HSE06 on r2SCAN geometries predicts that a Zn atom (bonded to 4 O; 3.64 Å from the defect) at interstitial H (charge -1; as H on metal; nearest metals Ga at 1.7 Å, Zn at 1.7 Å, Zn at 3.4 Å, In at 3.6 Å and Zn at 3.6 Å) in low-density amorphous structure of InGaZnO4 at 4.75 grams per cubic centimetre (remark: such values missed their lab check; a learned potential made the glass; usually not the lowest form at this charge) has a ⁶⁷Zn quadrupole coupling constant (C_Q) of -8.3 MHz.
LAK on r2SCAN geometries predicts that a Zn atom (bonded to 4 O; 3.59 Å from the defect) at an O vacancy (charge +2; the missing O was bonded to 4 Zn; nearest metals Zn at 2.4 Å, Zn at 2.5 Å, Zn at 2.6 Å, Zn at 2.6 Å and Zn at 3.3 Å) in indium zinc oxide (amorphous, 1 In per 3 Zn) (remark: such values missed their lab check; a learned potential made the glass; includes a lasting rearrangement of the glass) has a ⁶⁷Zn quadrupole coupling constant (C_Q) of -26.9 MHz.
r²SCAN predicts that a Zn atom (bonded to 4 O; 3.72 Å from the defect) at interstitial H (charge -1; as a hydroxyl; nearest metals Zn at 2.5 Å, Zn at 2.5 Å, In at 2.5 Å, Zn at 2.6 Å and Zn at 2.8 Å) in indium zinc oxide (amorphous, 1 In per 2 Zn) (remark: such values missed their lab check; a learned potential made the glass; metals trap two of the electrons, and in HSE06 such forms are almost never as stable as charge +1) has a ⁶⁷Zn quadrupole coupling constant (C_Q) of 13.1 MHz and a quadrupole asymmetry parameter η of 0.88.
LAK on r2SCAN geometries gives a Zn atom (bonded to 5 O; to 4 O without the defect; 2.76 Å from the defect) at interstitial H (charge -1; as a hydroxyl; nearest metals Zn at 2.3 Å, Zn at 2.4 Å, Zn at 2.8 Å, Zn at 2.8 Å and In at 2.8 Å) in amorphous In-Ga-Zn-O (In:Ga:Zn = 5:1:6) (remark: such values missed their lab check; a learned potential made the glass; it may ionize in a larger cell; metals trap two of the electrons, and in HSE06 such forms are almost never as stable as charge +1; includes a lasting rearrangement of the glass) a ⁶⁷Zn quadrupole coupling constant (C_Q) of 9.6 MHz.
r²SCAN predicts that a Zn atom (bonded to 4 O at 1.95 to 2.26 Å) in amorphous In-Ga-Zn-O (In:Ga:Zn = 2:1:1) (pristine, quenched model 3) (remark: such values missed their lab check; a learned potential made the glass) has a ⁶⁷Zn quadrupole coupling constant (C_Q) of 22.7 MHz and a quadrupole asymmetry parameter η of 0.15.
LAK on r2SCAN geometries predicts that a Zn atom (bonded to 4 O and 1 H; to 4 O without the defect; 1.90 Å from the defect) at interstitial H (charge -1; as H on metal; nearest metals Zn at 1.6 Å, Zn at 1.9 Å, Zn at 2.4 Å, Zn at 2.4 Å and Zn at 2.9 Å) in indium zinc oxide (amorphous, 1 In per 5 Zn) (remark: such values missed their lab check; a learned potential made the glass; usually not the lowest form at this charge) has a ⁶⁷Zn quadrupole coupling constant (C_Q) of -24.2 MHz.